DFT results

An ordered monolayer of the phosphonic acid C6H2F5O3P (R-PO(OH)2 → RPO3H* + ½ H2, R = pentafluorophenyl) on clean Mo(110) (grafting density 2.86 molecules/nm², 1 per simulation cell) was studied in BEEF-vdW on rev-vdW-DF2 geometries (remark: this kind of calculation missed its lab check; such changes were mostly too negative), where its WF shift vs. uncoated substrate equals -0.63 eV.